Simulation summary

[r²SCAN] SiO2 on Si0.5Ge0.5(001) strained to Si, Si dangling bond (backed by two Si and one Ge, a model of the Pb1 centre) near the interface, 1.0 Å into the Si0.5Ge0.5 from interface 1, total charge +1, reaction: Si-H + H on an anion → bare Si + H2 (remark: one path at one site in one model; the reactants have a lower arrangement; a lower spin state wasn't relaxed; the same calculation in HSE06 missed its lab check): ΔE of the initial state vs. lone neutral DB, free H2 and one hole at E_VBM(Si0.5Ge0.5) = 0.71 eV